First-principles data

Task: estimate the MACE-MPA-0 (machine-learned potential) result for Ti5Nb (space group P6/mmm).
Answer: polycrystalline shear modulus in the Voigt-Reuss-Hill approximation 30.90 GPa, modulus of elasticity (Hill average) 86.46 GPa, C11 202.2 GPa, C12 123.7 GPa, C13 104.3 GPa and C33 215.4 GPa

Task: estimate the PET-OMAD-S+D3(BJ) (machine-learned potential) result for ZrS2Br2 (space group C2/m).
Answer: polycrystalline shear modulus in the Voigt-Reuss-Hill approximation 15.48 GPa, modulus of elasticity (Hill average) 38.94 GPa and isotropic Poisson ratio (VRH) 0.257

Q: What does MACE-MPA-0 (machine-learned potential) give for OsAlO4 (space group P2_1/c)?
A: The polycrystalline shear modulus in the Voigt-Reuss-Hill approximation is 97.26 GPa, the modulus of elasticity (Hill average) is 251.4 GPa, the isotropic Poisson ratio (VRH) is 0.292, the longitudinal sound velocity vl (polycrystalline) is 6.514 km/s, the vt (polycrystal) is 3.528 km/s and the elastic-constant Debye temperature TD is 544.8 K.

Task: estimate the PBEsol result for K2NiH4 (space group I4/mmm).
Answer: polycrystalline shear modulus in the Voigt-Reuss-Hill approximation 8.59 GPa, modulus of elasticity (Hill average) 22.04 GPa, C11 26.94 GPa, C12 10.55 GPa and C13 10.75 GPa

Q: What does PET-OMAD-S (machine-learned potential) give for ScHf2TaC4 (space group P2/m)?
A: The polycrystalline shear modulus in the Voigt-Reuss-Hill approximation is 168.7 GPa, the modulus of elasticity (Hill average) is 408.2 GPa, the isotropic Poisson ratio (VRH) is 0.210, the longitudinal sound velocity vl (polycrystalline) is 6.437 km/s, the vt (polycrystal) is 3.901 km/s and the elastic-constant Debye temperature TD is 563.6 K.

Task: estimate the PBEsol result for Ba5Sn (space group P4/mmm) (in the unit cell of Ba5Ga).
Answer: polycrystalline shear modulus in the Voigt-Reuss-Hill approximation 7.54 GPa, modulus of elasticity (Hill average) 18.67 GPa, C11 25.20 GPa, C12 2.44 GPa, C13 9.17 GPa and C33 15.39 GPa

Q: What does MACE-MPA-0 (machine-learned potential) give for Cd3HgS2Te2 (space group Pm)?
A: The polycrystalline shear modulus in the Voigt-Reuss-Hill approximation is 13.55 GPa, the modulus of elasticity (Hill average) is 36.49 GPa, the isotropic Poisson ratio (VRH) is 0.346, the longitudinal sound velocity vl (polycrystalline) is 3.191 km/s, the vt (polycrystal) is 1.548 km/s and the elastic-constant Debye temperature TD is 164.1 K.

Q: What does MACE-MPA-0 (machine-learned potential) give for Ta4Mn (space group I4/m)?
A: The polycrystalline shear modulus in the Voigt-Reuss-Hill approximation is 68.62 GPa, the modulus of elasticity (Hill average) is 187.7 GPa, the C11 is 315.2 GPa, the C12 is 180.5 GPa, the C13 is 199.8 GPa and the C33 is 345.6 GPa.

Q: What does PET-MAD-S 1.6 (machine-learned potential) give for Ba2GaSb2 (space group Cmc2_1)?
A: The polycrystalline shear modulus in the Voigt-Reuss-Hill approximation is 11.81 GPa, the modulus of elasticity (Hill average) is 31.38 GPa, the isotropic Poisson ratio (VRH) is 0.329, the longitudinal sound velocity vl (polycrystalline) is 2.989 km/s, the vt (polycrystal) is 1.510 km/s and the elastic-constant Debye temperature TD is 150.3 K.

Task: estimate the EAM (force field) result for Co4Cu5Ni (space group P2/m).
Answer: polycrystalline shear modulus in the Voigt-Reuss-Hill approximation 64.29 GPa, modulus of elasticity (Hill average) 168.2 GPa, isotropic Poisson ratio (VRH) 0.308, longitudinal sound velocity vl (polycrystalline) 5.104 km/s, vt (polycrystal) 2.686 km/s and elastic-constant Debye temperature TD 397.2 K

Task: estimate the PET-OMat-S (machine-learned potential) result for B2 TiRu.
Answer: polycrystalline shear modulus in the Voigt-Reuss-Hill approximation 108.5 GPa, modulus of elasticity (Hill average) 276.9 GPa, C11 400.7 GPa, C12 109.2 GPa, C44 88.89 GPa and isotropic Poisson ratio (VRH) 0.276

Q: What does PBEsol give for Pb3CdSe4 (space group I4/mmm)?
A: The polycrystalline shear modulus in the Voigt-Reuss-Hill approximation is 27.85 GPa, the modulus of elasticity (Hill average) is 71.64 GPa, the C11 is 128.9 GPa, the C12 is 15.40 GPa, the C13 is 19.15 GPa and the C33 is 137.6 GPa.

Q: What does PET-OMAD-S (machine-learned potential) give for B6Sb (space group R-3m)?
A: The polycrystalline shear modulus in the Voigt-Reuss-Hill approximation is 124.9 GPa, the modulus of elasticity (Hill average) is 296.0 GPa, the C11 is 359.9 GPa, the C12 is 120.9 GPa, the C13 is 39.95 GPa and the C33 is 306.4 GPa.

Q: What does SevenNet-0 (machine-learned potential) give for VCo5Cu2 (space group I4/mmm)?
A: The polycrystalline shear modulus in the Voigt-Reuss-Hill approximation is 50.37 GPa, the modulus of elasticity (Hill average) is 137.4 GPa, the C11 is 206.9 GPa, the C12 is 160.2 GPa, the C13 is 146.7 GPa and the C33 is 195.0 GPa.

Task: estimate the PBEsol result for Nb3Cr2Mo4 (space group P-3m1) (in the unit cell of Nb3W2Mo4).
Answer: polycrystalline shear modulus in the Voigt-Reuss-Hill approximation 78.86 GPa, modulus of elasticity (Hill average) 207.1 GPa, C11 286.8 GPa, C12 122.7 GPa, C13 146.9 GPa and C33 256.8 GPa

Task: estimate the PBEsol result for In5P2AsSb2 (space group I-4m2).
Answer: polycrystalline shear modulus in the Voigt-Reuss-Hill approximation 24.80 GPa, modulus of elasticity (Hill average) 64.39 GPa, C11 91.52 GPa, C12 26.85 GPa, C13 41.94 GPa and C33 73.43 GPa